Task: estimate the LDA result for a 2D sheet of HfPtSe₃Te (space group Cm) (2L) (remark: doubtful).
Answer: vacuum work function 4.97 eV

Q: What does HSE12s give for the (101̄0) facet of Sc₂RhGa₃ (space group P6₃/mmc) (13.6 Å slab)?
A: The vacuum work function is 3.53 eV.

Task: estimate the GGA-PBEsol result for a slab model of the (101̄0) surface of SrMgAg₂Ga₂ (approximately 12 Å thick, with Zn on the outermost Ag sites).
Answer: vacuum work function 4.14 eV

Task: estimate the LDA result for the (101) surface of Zr5Ru4Cu (space group P4/mmm) (12.6 Å film).
Answer: vacuum work function 3.39 eV

Q: What does HISS+SOC give for the (100) facet of SrPd₂Sb (space group Pnma) (11.6 Å slab)?
A: The vacuum work function is 4.19 eV.

Q: What does GGA-PBEsol give for the (100) facet of In₂Te (space group Cmcm) (4.3 Å slab) (remark: doubtful)?
A: The vacuum work function is 4.42 eV.

Q: What does LDA give for the (101) facet of WGe₂ (space group I4/mmm) (9.2 Å slab)?
A: The vacuum work function is 4.89 eV.

Task: estimate the r2SCAN+SOC result for the (100) surface of Mg8Bi (space group I4/mmm) (9.7 Å film).
Answer: vacuum work function 3.58 eV

Task: estimate the HSE03 result for the (100) facet of NiAuSn₂ (space group Pmmn) (7.7 Å slab).
Answer: vacuum work function 4.42 eV

Q: What does GGA-PBEsol give for the (110) facet of Ag₄CuZn₅ (space group P4/mmm) (6.3 Å slab)?
A: The vacuum work function is 4.60 eV.

Q: What does HISS give for the (010) facet of HfAu₅ (space group Cmmm) (12.0 Å slab)?
A: The vacuum work function is 5.05 eV.

Task: estimate the r2SCAN+rVV10 result for the (110) facet of Ta₂MnFe (space group Fm3̄m) (6.4 Å slab).
Answer: vacuum work function 4.76 eV

Task: estimate the r²SCAN result for the (100) facet of VMoN (space group P4/nmm) (7.2 Å slab) (remark: doubtful).
Answer: vacuum work function 4.05 eV

Q: What does N12 give for a 2D sheet of CrPd₂O₆ (space group C2/m) (1 monolayer)?
A: The vacuum work function is 7.29 eV.

Task: estimate the r²SCAN result for a slab model of the (110) surface of Zr₂TiCu (approximately 11 Å thick, with Au on the outermost Cu sites).
Answer: vacuum work function 4.05 eV

Task: estimate the AM05 result for the (11-20) surface of Ti2In2N (space group R-3m) (9.4 Å film).
Answer: vacuum work function 3.29 eV